When an In dangling bond (backed by two As and two O) with Si in place of the In near the interface of Al2O3 on In-terminated InAs(001) (1.0 Å into the InAs from interface 1, the upper cation-terminated (001) face of InAs against Al2O3) is calculated with HISS (remark: one site in one model; a hybrid's energy for a metal is a doubtful reference; not checked against measurements), the passivation reaction energy (negative if exothermic) exchanging atoms with Si and tetragonal In (Fermi level at mid-gap of InAs) is 0.25 eV.